Crystal, Symmetry, System, Method, Result, lab value
GeCl3, No. 148, -, evGW0@r2SCAN, computed electronic band gap 7.13 eV, -
CoIn2, No. 36, at 7.5 GPa, DFT-r2SCAN, DOS near EF (about ±0.2 eV) 0.474 states/eV per atom; H − H(Fddd) 113.3 meV/atom, -
low-temperature monoclinic BaBiO3, No. 14, +2% biaxial strain in the (001) plane, DFT-r2SCAN, lattice constant a 6.326 Å; b 6.285 Å; unit-cell edge length c 10.65 Å; density ρ 7.673 g cm⁻³; average nearest-neighbour interatomic distance 2.275 Å; smallest first-neighbour distance of bismuth 2.119 Å, unstrained BaBiO3 (orthorhombic): density = 7.88 g/cm³
Pb3HgTe4, No. 166, -, DFT-PBEsol, atomic volume 31.7 A^3/atom, -